First-principles data

According to r²SCAN+rVV10, C10H16N4Se3 (P21) has an electrons per atom (filled shells, C 2p) of 2.7, a band centre from the valence band top (filled shells, C 2p) of -5.73 eV, an electrons per atom (filled shells, H 1s) of 0.7, a band centre from the valence band top (filled shells, H 1s) of -5.60 eV, an electrons per atom (filled shells, N 2p) of 3.1 and a band centre from the valence band top (filled shells, N 2p) of -5.62 eV.

At the DFT (r2SCAN) level, NiRhCuIn (F-43m) shows an electrons per atom (filled shells, Ni 3d) of 9.0, a band centre from the Fermi level (filled shells, Ni 3d) of -1.32 eV, an electrons per atom (filled shells, Rh 4d) of 8.6, a band centre from the Fermi level (filled shells, Rh 4d) of -2.21 eV, an electrons per atom (filled shells, Cu 3d) of 9.7 and a band centre from the Fermi level (filled shells, Cu 3d) of -2.46 eV.

According to DFT (r2SCAN), ScCo4Sn (F-43m) has an electrons per atom (filled shells, Sn 5p) of 3.3 and a band centre from the Fermi level (filled shells, Sn 5p) of -3.88 eV.

According to DFT (r2SCAN), SrAu3Al2 (Cmcm) has an electrons per atom (filled shells, Au 5d) of 9.7, a band centre from the Fermi level (filled shells, Au 5d) of -5.20 eV, an electrons per atom (filled shells, Al 3p) of 2.7 and a band centre from the Fermi level (filled shells, Al 3p) of -3.68 eV.